(111) cleavage with Ge replacing Si atoms at the fracture plane in Si (Fd-3m) (1.95 Ge atoms/nm² (1 per 4 primitive surface cells), charge-neutral supercell, cleaved between atomic layers 2.36 Å apart) was studied in r²SCAN+rVV10 on r²SCAN geometries (remark: not checked against measurements), where its change in work of separation per Ge solute atom vs. the undoped crystal, without surface relaxation equals -0.15 eV, its maximum traction under rigid separation (estimated at the r2SCAN peak-traction opening) equals 22.4 GPa and its relative change in peak traction compared with the pure crystal, estimated at the r2SCAN peak opening equals -1.5 %.

(111) cleavage with Ge replacing Rh atoms at the fracture plane in Rh (Fm-3m) (4.0 Ge atoms/nm² (1 per 4 primitive surface cells), charge-neutral supercell, cleaved between atomic layers 2.19 Å apart) was studied in PBEsol on rescaled r²SCAN geometries (remark: not checked against measurements), where its change in work of separation per Ge solute atom vs. the undoped crystal, without surface relaxation equals -0.84 eV, its maximum traction under rigid separation (estimated at the r2SCAN peak-traction opening) equals 33.7 GPa and its relative change in peak traction compared with the pure crystal, estimated at the r2SCAN peak opening equals -10.9 %.

(111) cleavage with Ge replacing Al atoms at the fracture plane in Al (Fm-3m) (3.63 Ge atoms/nm² (1 per 4 primitive surface cells), charge-neutral supercell, cleaved between atomic layers 2.30 Å apart) was studied in r2SCAN (remark: not checked against measurements), where its change in work of separation per Ge solute atom vs. the undoped crystal, without surface relaxation equals -0.42 eV, its theoretical cohesive strength for rigid-block separation equals 11.7 GPa and its relative change in peak traction with respect to the pure crystal equals -14.4 %.

Within r2SCAN, (111) cleavage with Ge replacing Cu atoms at the fracture plane in Cu (Fm-3m) (4.52 Ge atoms/nm² (1 per 4 primitive surface cells), charge-neutral supercell, cleaved between atomic layers 2.06 Å apart) (remark: not checked against measurements) is found to have a change in work of separation per Ge solute atom vs. the undoped crystal, without surface relaxation of -0.84 eV, a theoretical cohesive strength for rigid-block separation of 18.6 GPa and a relative change in peak traction with respect to the pure crystal of -16.3 %.